Computed values

RbNaFe2Cl6 (rubidium sodium iron chloride) (space group C2/c, No. 15) by r²SCAN+U+rVV10 → first-neighbor distance r(Fe–Cl) 2.27 angstrom, first-neighbor distance r(Na–Cl) 2.75 angstrom, first-neighbor distance r(Rb–Cl) 3.28 angstrom
Ca3Ga2Al9 intermetallic (space group Immm, No. 71) by r²SCAN → first-neighbor distance r(Ga–Al) 2.62 angstrom, closest Al–Al contact distance 2.63 angstrom, first-neighbor distance r(Ca–Ga) 3.10 angstrom, first-neighbor distance r(Ca–Al) 3.23 angstrom